formula	space group	functional	mean atomic volume [A^3/atom]
C₂₈H₃₂N₁₆	P1̄	r²SCAN+rVV10	8.9